* Na<sub>2</sub>ScInBr<sub>6</sub> in R3: r²SCAN+rVV10 E(VB) − E(VB−1) 1.26 eV
* LaTiSi<sub>3</sub> in P6<sub>3</sub>/mmc: DFT-r2SCAN R(450 nm) 54 %, R(550 nm) 45 %, R(633 nm) 46 %, R(650 nm) 47 %
* monoclinic NaBaUN₃ in C2/c: DFT-r2SCAN E(VB) − E(VB−1) 0.51 eV
* CaAl<sub>2</sub>Cl<sub>8</sub> in I4<sub>1</sub>/acd: r²SCAN+rVV10 V<sub>zz</sub>(Ca) 1.95 ×10²¹ V/m², η of the EFG at Ca 0.00, absolute value of eQV_zz/h at the calcium nucleus 1.92 MHz, position of the highest-frequency peak in the calcium NQR spectrum 0.412 MHz, V<sub>zz</sub>(Al) -1.07 ×10²¹ V/m², η of the EFG at Al 0.48